Calculated properties

1. Ag₃Ni₂In (P6̄m2), +1% equibiaxial strain in (0001): GGA-PBEsol average DOS within approximately ±0.2 eV of the Fermi level 0.606 states/eV per atom, mean in-plane normal stress in the tension-positive convention 1.828 GPa
2. ZrTiNbN₃ (Imm2), ε_[100] = -2.25%, uniaxial: DFT-LDA average DOS within approximately ±0.2 eV of the Fermi level 0.409 states/eV per atom
3. BaSrSi₄ (I4̄m2), +1.5% equibiaxial strain in (001): GGA-PBE average DOS within approximately ±0.2 eV of the Fermi level 0.309 states/eV per atom
4. TaWS2Se2 (P3m1), -4.5% biaxial strain in the (0001) plane: rSCAN average DOS within approximately ±0.2 eV of the Fermi level 0.469 states/eV per atom
5. B2 nickel monoaluminide (Pm3̄m), applied [110]–[001] shear of +4.5%: GGA-PBEsol average DOS within approximately ±0.2 eV of the Fermi level 0.411 states/eV per atom, avg. Fermi velocity vF 7.318 10⁵ m/s, ΔE vs. the undeformed cell 9.404 meV atom⁻¹, shear stress 5.730 GPa
6. HfTiW₄ (F4̄3m), applied [001]–[110] shear of +3%: r²SCAN average DOS within approximately ±0.2 eV of the Fermi level 0.382 states/eV per atom, ΔE vs. the undeformed cell 5.278 meV atom⁻¹, shear stress 3.238 GPa
7. HfVSe₄ (P2/m): r²SCAN+rVV10 average DOS within approximately ±0.2 eV of the Fermi level 0.346 states/eV per atom, spin polarisation in the vicinity of the Fermi level 64.32 %, highest spin magnetic moment among all atomic sites 1.474 Bohr magnetons
8. tin (I4̄3d): AM05 average DOS within approximately ±0.2 eV of the Fermi level 0.587 states/eV per atom
9. NbZr₂O₆ (P3̄m1), +3.6% biaxial strain in (0001), no Poisson relaxation: WC (remark: doubtful: the average over energy may be far from the value at the Fermi level itself, and can even change the other way) average DOS within approximately ±0.2 eV of the Fermi level 0.723 states/eV per atom
10. TaNbNi₂Al₄ (Cm), 10 GPa: RPBE average DOS within approximately ±0.2 eV of the Fermi level 0.774 states/eV per atom
11. Al₂AsN (Cm), +0.5% equibiaxial strain in (010): revTPSS average DOS within approximately ±0.2 eV of the Fermi level 0.041 states/eV per atom
12. MgGeSe3, sheet, on the lattice of CdGeSe3: PBEsol+D3(BJ) average DOS within approximately ±0.2 eV of the Fermi level 0.423 states/eV per atom